Calculated properties

rev-vdW-DF2//r²SCAN+rVV10 gives HI adsorbed on Si(100)-(2×1), with one H on each dimer atom (coverage 0.85 per nm², intact) (remark: not checked against measurements) an E_slab+ads − E_slab − E_ads,free of -0.17 eV.